{"compound": "FeCr(PO4)2", "space_group": "P21/m", "method": "r2SCAN+U", "elastic stiffness C11 [GPa]": 156, "elastic stiffness C12 [GPa]": 25.1, "elastic stiffness C13 [GPa]": 53.0, "elastic stiffness C22 [GPa]": 171, "elastic stiffness C23 [GPa]": 15.6, "elastic stiffness C33 [GPa]": 176}
{"compound": "Ca3Ir7B2", "space_group": "R-3m, no. 166", "method": "r²SCAN", "elastic stiffness C11 [GPa]": 319, "elastic stiffness C12 [GPa]": 136, "elastic stiffness C13 [GPa]": 134, "elastic stiffness C33 [GPa]": 312, "elastic stiffness C44 [GPa]": 44.4, "elastic stiffness C14 [GPa]": 8.1}
{"compound": "HfV6P4", "space_group": "P-6m2", "method": "r²SCAN", "elastic stiffness C11 [GPa]": 288, "elastic stiffness C12 [GPa]": 169, "elastic stiffness C13 [GPa]": 108, "elastic stiffness C33 [GPa]": 317, "elastic stiffness C44 [GPa]": 114}
{"compound": "kutnohorite CaMn(CO3)2", "method": "r2SCAN+U", "elastic stiffness C11 [GPa]": 186, "elastic stiffness C12 [GPa]": 79.7, "elastic stiffness C13 [GPa]": 67.5, "elastic stiffness C33 [GPa]": 105, "elastic stiffness C44 [GPa]": 38.7, "elastic stiffness C14 [GPa]": 19.8}